First-principles data

AgPSe4 [P-1]
functional: r2SCAN+rVV10
average Bader volume per Ag atom: 22.3 Å3
average Bader volume per P atom: 14.9 Å3
average Bader volume per Se atom: 32.5 Å3

Sc2CoAl3 [No. 194]
functional: r2SCAN meta-GGA
optical reflectivity R at 450 nm: 52 %
optical reflectivity R at 550 nm: 57 %
optical reflectivity R at 633 nm: 59 %
optical reflectivity R at 650 nm: 58 %

KNaAgBr3 [No. 11]
functional: r2SCAN+rVV10 shifted to the HSE06 gap
refractive index in the long-wavelength limit: 1.78
ion-clamped dielectric constant: 3.15
refractive index n (λ = 589 nm): 1.82
long-wavelength birefringence: 0.023
Δn(589 nm): 0.027
Abbe no.: 25

LaPd [Pnma]
functional: r2SCAN meta-GGA
remark: metallic, and in good metals electrons carry most of the heat
Pugh's ratio B/G: 4.04
longitudinal speed of sound: 3.47 km/s
shear-wave speed cs: 1.50 km/s
average elastic wave velocity vm: 1.69 km/s
Debye temperature TD: 171 K
minimum lattice thermal conductivity: 0.41 W m⁻¹ K⁻¹

La5Ni2Sn [No. 140]
functional: r2SCAN meta-GGA
density of electronic states at εF: 0.87 per eV per atom

MgNb2S4 [No. 58]
functional: r2SCAN shifted to the HSE06 gap
refractive index n along [100] at λ = 589 nm: 5.28
real part of the refractive index for E ∥ b at 589 nm: 3.30
index of refraction for c-polarized light (589 nm): 5.22

KBe2F5 [No. 5]
functional: HSE06 hybrid DFT
calculated smallest direct gap: 9.74 eV
calculated band gap including spin-orbit coupling: 9.73 eV

CeB2C2 [P4/mbm]
functional: r2SCAN meta-GGA
density of electronic states at εF: 0.36 per eV per atom

Fr3P2Cl9 [No. 164]
functional: r2SCAN+rVV10
EFG tensor eigenvalue Vzz for P: -3.59 ×10²¹ V/m²
P quadrupolar asymmetry parameter ηQ: 0.00

SrCa2S3 [No. 71]
functional: r2SCAN meta-GGA
magnitude of CQ(Ca): 0.579 MHz
highest nuclear quadrupole resonance frequency of calcium: 0.121 MHz

Ca3Au9Al2 [Immm]
functional: r2SCAN meta-GGA
heat of formation: -0.60 eV/atom

Sc2Rh4GaGe [No. 123]
functional: r2SCAN meta-GGA
absorption cross section per particle volume (C_abs/V) for a small sphere immersed in water, 400 to 700 nm: 12 μm²/μm³
absorption cross section per particle volume (C_abs/V) for a small sphere immersed in water, 700 to 1350 nm: 4.7 μm²/μm³

Sr2La2CoW2O12 [R-3m]
functional: r2SCAN+U
number of electrons in occupied 5d states per W atom: 3.0
W 5d-band center vs. VBM (occupied states): -5.56 eV
number of electrons in occupied 2p states per O atom: 5.0
O 2p-band center vs. VBM (occupied states): -3.52 eV

Y6CuAg5 [Immm]
functional: r2SCAN meta-GGA
absorption cross section per particle volume (C_abs/V) for a small sphere immersed in water, 400 to 700 nm: 33 μm²/μm³
absorption cross section per particle volume (C_abs/V) for a small sphere immersed in water, 700 to 1350 nm: 7.3 μm²/μm³

C8H10Mn3N8O10 [No. 14]
functional: r2SCAN+rVV10
average Bader volume per Mn atom: 10.5 Å3
average Bader volume per C atom: 6.5 Å3
average Bader volume per O atom: 16.4 Å3
average Bader volume per N atom: 13.6 Å3
average Bader volume per H atom: 2.9 Å3

BaReH9 [P63/mmc]
functional: r2SCAN meta-GGA
elastic stiffness constant C11: 51.3 GPa
elastic stiffness constant C12: 20.3 GPa
elastic stiffness constant C13: 23.4 GPa
elastic stiffness constant C33: 76.4 GPa
elastic stiffness constant C44: 21.5 GPa

Mo8Fe [I4/mmm]
functional: r2SCAN with spin–orbit coupling
orbital contribution to the Fe magnetic moment with spins oriented along the c axis: 0.071 Bohr magnetons
orbital moment of Fe for a-axis magnetisation: 0.065 Bohr magnetons

CuAsO2 [P-1]
functional: r2SCAN+rVV10
effective hole mass for density of states calculations: 4.1 m_0
VB effective density of states at room temperature: 2.1e+20 cm⁻³
energy separation between the two highest valence bands: 0.83 eV

Cs2Rb2ZnBi2 [R-3m]
functional: r2SCAN+rVV10 shifted to the HSE06 gap
refractive index in the long-wavelength limit: 2.46
ion-clamped dielectric constant: 6.05
refractive index n (λ = 589 nm): 3.38
long-wavelength birefringence: 0.567
Δn(589 nm): 1.723
photon energy at which the direct absorption coefficient reaches 1 μm⁻¹: 1.72 eV

Ba2Ca3Pd4 [No. 14]
functional: r2SCAN meta-GGA
EFG tensor eigenvalue Vzz for Ba: -4.53 ×10²¹ V/m²
Ba quadrupolar asymmetry parameter ηQ: 0.49
magnitude of CQ(Ba): 25.9 MHz
highest nuclear quadrupole resonance frequency of barium: 13.4 MHz

VMnRh6 [No. 123]
functional: r2SCAN meta-GGA
elastic stiffness constant C11: 374 GPa
elastic stiffness constant C12: 185 GPa
elastic stiffness constant C13: 178 GPa
elastic stiffness constant C33: 373 GPa
elastic stiffness constant C44: 171 GPa
elastic stiffness constant C66: 191 GPa

La2RhGe3 [Fmmm]
functional: r2SCAN meta-GGA
EFG tensor eigenvalue Vzz for Rh: 12.5 ×10²¹ V/m²
Rh quadrupolar asymmetry parameter ηQ: 0.13

Mo3Fe8Ru [No. 156]
functional: r2SCAN meta-GGA
fractional change in magnetic moment per fractional change in volume: 1.09
hydrostatic bulk modulus: 191 GPa

NaNiZr2F11 [No. 12]
functional: r2SCAN+U
average spin moment per Ni atom including induced moments: 2 Bohr magnetons